First-principles data

rev-vdW-DF2 predicts that rhodium (100) substrate carrying an adsorbed layer of atomic boron (1.16 nm² cell) (remark: the surface itself rearranges; the thin slab's top layer has slid) has a work function (13.8 per nm²) of 5.65 eV and a mean Bader charge per adsorbate (13.8 per nm²) of 0.18 e.

rev-vdW-DF2 gives an adlayer of CH on Ir(100) (1.19 nm² cell) (remark: the surface itself rearranges; a forced packing, past saturation) a work function (14.3 per nm²) of 3.67 eV and a mean Bader charge per adsorbate (14.3 per nm²) of -0.32 e.

r2SCAN+rVV10 gives H-adsorbed Co(0001) (θ = 14.3 H/nm², initially adsorbate-free surface) (0.63 nm² cell) (remark: this method missed its lab check on level shifts) a work function of 5.01 eV and a change in work function from the unmodified surface of -0.07 eV.

rev-vdW-DF2//r2SCAN+rVV10 gives initially bare Au(111), after adsorbing 4.6 F per nm² (0.87 nm² cell) (remark: r2SCAN+rVV10 missed its lab check on level shifts) a work function of 6.64 eV and a change in work function from the unmodified surface of 1.20 eV.

rev-vdW-DF2 predicts that an adlayer of atomic O on Al-terminated NiAl(100) (1.0 nm² cell) (remark: the surface itself rearranges) has a work function (12.1 per nm²) of 4.74 eV and a mean Bader charge per adsorbate (12.1 per nm²) of -1.70 e.

r2SCAN gives a freestanding (001) thin film (t = 1.17 nm) of TaAs in I4$_{1}$md (8 atomic layers, unlike faces with the top one Ta-terminated, with 8.4 N atoms/nm² adsorbed in an ordered layer on the top face) (remark: this method missed its lab check on elements' work functions) a work function (mean of the top and bottom faces) of 6.08 eV.

RPBE on rescaled r2SCAN geometries gives an isolated [10$\bar{1}$0] nanowire with a diameter of 0.65 nm, made of Pt$_{2}$Al$_{3}$ in P$\bar{3}$m1 (15 atoms per repeat, as Al9Pt6) (remark: this method missed its lab check on elements' work functions; partly reconstructed from the ideal cut) a work function of 4.26 eV.

r2SCAN gives a freestanding (0001) thin film (t = 0.72 nm) of TaN in P$\bar{6}$m2 (5 atomic layers, both faces Ta-terminated, with 6.7 F atoms/nm² adsorbed in an ordered layer on the top face) (remark: this method missed its lab check on elements' work functions; magnetic here, unlike the bulk, perhaps spuriously; not relaxed again in its lowest spin state) a work function (mean of the top and bottom faces) of 4.84 eV.

rev-vdW-DF2 predicts that an adlayer of NH on Al/Cu-terminated η2-CuAl(001) (axes b < c < a) (1.23 nm² cell) (remark: the surface itself rearranges; may be far too high, as forms that rebuild the surface were set aside) has a work function (10.6 per nm²) of 3.07 eV and a mean Bader charge per adsorbate (10.6 per nm²) of -1.50 e.

rev-vdW-DF2 predicts that adsorbed CH$_{3}$ on Al/Cu-terminated θ-CuAl$_{2}$(101) (1.41 nm² cell) has a work function (5.7 per nm²) of 4.35 eV, a mean Bader charge per adsorbate (5.7 per nm²) of -0.68 e, a work function (7.1 per nm²) of 4.43 eV and a mean Bader charge per adsorbate (7.1 per nm²) of -0.67 e.

r2SCAN on rescaled PBEsol geometries gives a free-standing 0.4 nm thick (111) film of Ni in Fm-3m (2 atomic layers) (remark: this method missed its lab check on elements' work functions) a work function of 5.01 eV.